Simulation summary

According to ωB97X-D3(BJ), the gas-phase silylation Rh(hfac)(CO)2 + SiHCl3 → Rh(SiCl3)(CO)2 + Hhfac (Hhfac: hexafluoroacetylacetone (enol), hfac: hexafluoroacetylacetonate) (remark: an atom bridges the metal and another atom in the product) has a ΔS_rxn at 298 K and 1 bar of 34.1 J/(mol K) and a ΔZPE of reaction of 3.3 kJ/mol.
At the binary-encounter-Bethe (BEB) theory on G0W0 levels//ωB97X-D3(BJ) level, gaseous Hf(SH)3 (name: tris(sulfanyl)hafnium) (remark: not checked against measurements) shows an electron-impact TICS at 50 eV of 17.7 Å², an electron-impact TICS at 70 eV of 17.8 Å², an electron-impact TICS at 100 eV of 16.5 Å², an electron-impact TICS at 200 eV of 12.3 Å², an electron-impact TICS at 500 eV of 6.87 Å² and an electron-impact TICS at 1000 eV of 4.09 Å².
At the r2SCAN meta-GGA level, tetragonal (P42/nmc) ZrO2 with La on 6.25% of the cation sites, compensating vacancies on 1.56% of the O sites and uncompensated vacancies on 3.12% of the O sites (stress-free, one quasi-random Zr30La2O61 cell) (remark: not checked against measurements) shows a largest pseudocubic lattice parameter of 5.237 Å.
At the rev-vdW-DF2//r²SCAN+rVV10 level, CF₂ on AlN(10-10) with each top-layer Al capped by one F and each top-layer N by one H (coverage 1.08 per nm², reacted: CF3 (with F from the surface, on Al)) (remark: not checked against measurements; other products may be lower) shows an E_ads for reactive adsorption from the gas phase (negative if exothermic) of -0.41 eV.
At the DFT (PBEsol) level, strontium-doped HfO₂ in the polar Pca2_1 phase, Sr on 6.25% of cation sites with compensating V_O on 3.12% of O sites ((001) film at -2% biaxial strain, one quasi-random Hf30Sr2O62 cell, uniform polarization reversal through the tetragonal structure) (remark: the same calculation in r2SCAN+rVV10 missed its lab check; the tetragonal structure is distorted; real films switch at far lower fields) shows an intrinsic Ec from the steepest slope of the path (forward) of 20.2 MV/cm and an intrinsic coercive field from the maximum slope of the switching path, backward of 9.6 MV/cm.
At the DD-PBE0 on HSE06 geometries level, Mg on Si's site next to O on C's site in 4H-SiC in P63mc (4H polytype, charge +1, spin 1/2, on the hexagonal site of C and the quasi-cubic site of Si, about C1 symmetry, nucleus: Si with 4 C at 1.85 to 1.89 Å, 1.85 Å from the atom with the most spin, the lower in isotropic coupling's size of 2 such) shows a Voronoi spin population of the atom of 0.001 electrons.
At the r²SCAN+rVV10 on rescaled PBEsol geometries level, the step edge parallel to [001] between (110) terraces of Rh (rhodium) in Fm-3m, cubic (unreconstructed, one layer high) (remark: this method missed its lab check; not converged with the slab's thickness or the k-mesh; run without spin, though a magnetic state lies lower; sensitive to numerical error, as the lowest step costs so little) shows a step energy anisotropy β(this step)/β(step ∥ [1-10]) of 14.89.
According to DD-PBE0, Si in place of Hf at the (110) twin boundary in m-HfO₂ (charge 0, one solute atom per 1.15 nm²) (remark: not checked against measurements; the cut leaves faces that lie above the crystal's plain ones) has a change in Griffith work of interfacial separation per solute atom (Rice-Wang, negative if embrittling), solute kept at the site where cleavage finds it of -0.77 eV.
According to ωB97M-V//r²SCAN+rVV10 with a CCSD(T) cluster correction, the etch step (*O)2SiF2 + HF(g) + NH3(g) → (*O)SiF3 + *OH + NH3(g) (HF breaking the Si-O back bond, with NH3 as the proton's relay) on amorphous SiO₂ surface with 4.1 OH nm⁻² (at a site where one Si atom starts bonded to F at 1.58, F at 1.58, O at 1.59, O at 1.61 Å, 1.45 nm² cell) (remark: r2SCAN+rVV10 missed its lab check on barriers; a barrierless path may exist; a better way to the gas may need less; a higher saddle may lie on the way; one patch of a glass that a learned potential made; one site of one small amorphous model; the reference surface relaxed to a lower form; the saddle covers only a later part of the step; the surface is metastable, as it has a lower form) has an overall energy barrier, desorption included (largest energy rise from any state to any later state) of 1.45 eV.
According to DD-PBE0, H interstitial in an amorphous In-Sn mixed oxide (In:Sn = 5:1 by moles of metal) (155-atom sample no. 6) (remark: a learned potential made the glass; not checked against measurements) has a level depth EC − ε(+1/-1) with each charge at its own most stable site (charge -1 limited to the hydride form) of -1.28 eV and a CTL (+1/-1) depth from the CBM, most stable site at each charge of -1.07 eV.
At the r²SCAN+rVV10 level, a zero-bias junction of w-AlN(0001) with Ti-terminated TiN(111) on both sides (8 cation planes thick, rock-salt TiN strained to fit the film, abrupt single-domain model, with 2/3 N added for each outermost cation at its top interface, polarized away from the top interface, at the interface that the polarization points toward) (remark: not checked against measurements; an electrode reconstructed; the film reconstructed here) shows an interfacial separation (outermost film cations to first electrode plane) of 2.26 Å, a first-layer buckling of the electrode of 0.05 Å, a net charge of the nearer electrode half by Bader partitioning, normalised to interface area of 4.66 e/nm², an average net Bader charge of the outermost N in the film of -2.41 e and a height of the film's outermost N atom relative to its last cation plane of -0.60 Å.
At the HSE06 ΔSCF on r²SCAN+rVV10 geometries level, a surface Ge atom (bonded to H, Si and Ge, and to Mo of the adsorbate; 1.4 Å below the adsorbate-free surface's top heavy atom) beside reacted MoF6 (split into F5Mo (on Ge) and F (on Si)) on (OH + H)/Si₀.₅Ge₀.₅(100) (Si–OH and Ge–H on each dimer, alternate sides of the row) (coverage 0.82 per nm²) (remark: its lab check passed, but had no case like this; one random arrangement of the alloy; a 3p hole stands in for the 3d one; other products may be lower; less sure, as electrons probably drifted into a level that the hole pulls down) shows a Ge 3d5/2 core ionization energy (relative to the vacuum level of the surface with no adsorbate, calibrated using one experimental peak) of 33.74 eV and a Ge 3d5/2 binding energy shift relative to the substrate peak of 0.32 eV.